Q: What does r2SCAN+D3(BJ) give for SnPtSSe$_{3}$ in P3m1?
A: The lattice constant a is 3.723 Å and the lattice constant c is 11.45 Å.

Q: What does DFT (LDA) give for AgCoF4 in Cmmm (remark: not the ground state; doubtful: the moment doesn't fit the electron count, so bands are partly filled on this k-mesh)?
A: The largest spin moment on one atom is 2.813 μB.

Q: What does mBEEF give for Sr$_{2}$Au$_{2}$Sb (010) in Immm (9.9 Å thick layer) (remark: doubtful)?
A: The density of states within about 0.2 eV of the Fermi level is 0.356 states/eV per atom.

Task: estimate the r2SCAN+SOC result for $\mathrm{V_{Si}}^{0}$ (site 3 of 4) in Pd$_{3}$NiSi$_{4}$ in Pm (simulation box of 32 atoms).
Answer: density of states within about 0.4 eV of the Fermi level 0.243 states/eV per atom

Task: estimate the PET-OMat-S (machine-learned potential) result for Ag substituting for Cu (site 2 of 2) in Cu3VS2Te2 in Cmm2 (1 in 12).
Answer: substitution energy 0.35 eV

Q: What does rVV10 give for an isolated sheet of ReTe$_{2}$ in P$\bar{1}$ (thickness 1 layer)?
A: The electron effective mass is 1.14 electron masses.

Task: estimate the DFT-r2SCAN result for Co substituting for Ga in Ti2GaN in P63/mmc (1 in 8).
Answer: density of states within about 0.4 eV of the Fermi level 0.432 states/eV per atom

Q: What does DFT-HSE06 give for the (100) surface of GdOs2Si2 in I4/mmm (4.1 Å film)?
A: The work function is 4.50 eV.

Q: What does DFT-r2SCAN give for Ca$_{2}$Pd$_{6}$Sb in C2/m?
A: The volume is 19.1 Å³ per atom.

Q: What does rev-vdW-DF2 give for NiSeS5F2 in P1?
A: The density is 3.226 g/cm³, the mean distance to the nearest neighbour is 2.008 Å, the lattice constant b is 6.907 Å, the lattice constant c is 6.938 Å, the mean distance from S to its 2 nearest neighbours is 2.128 Å and the mean distance from Se to its 2 nearest neighbours is 2.255 Å.

Q: What does DFT (LDA) give for HfNbCoSi2 in C2/m?
A: The density of states within about 0.4 eV of the Fermi level is 0.591 states/eV per atom.

Q: What does AM05 give for $\mathrm{Mn_{Rh}}^{0}$ (next to 2 Ge and 6 Mn) in Mn$_{2}$Rh$_{3}$Ge in P$\bar{3}$m1 (36-site supercell, all Δμ = 0 relative to the elemental phases) (remark: doubtful: it includes the strain energy of another functional's geometry)?
A: The formation energy is 0.93 eV.

Task: estimate the DFT-HSE06 result for the (101) surface of WMo6 in I4/mmm (9.3 Å film).
Answer: work function 3.66 eV

Q: What does DFT-r2SCAN give for $\mathrm{V_{Si}}^{0}$ (site 3 of 7) in Si$_{13}$C in Imm2 (simulation box of 28 atoms) (remark: doubtful: the moment doesn't fit the electron count, so bands are partly filled on this k-mesh)?
A: The net spin moment of the cell is 0.874 μB and the largest spin moment on one atom is 0.397 μB.

Task: estimate the r2SCAN+rVV10 result for $\mathrm{Ni_{Ir}}$ in Mg$_{4}$IrPtSn$_{2}$ in P$\bar{6}$m2 (1-in-4 replacement).
Answer: density of states within about 0.4 eV of the Fermi level 0.206 states/eV per atom

Q: What does DFT (LDA) give for RbGeO$_{6}$I (11$\bar{2}$0) in P312 (10.1 Å thick layer)?
A: The electron affinity is 5.35 eV.